1. Ac2TiO5 (space group Pna21): r2SCAN, under hydrostatic pressure bulk modulus under hydrostatic pressure 99 GPa
2. MgZrS2 (space group P63/mmc): r2SCAN, under hydrostatic pressure bulk modulus under hydrostatic pressure 108 GPa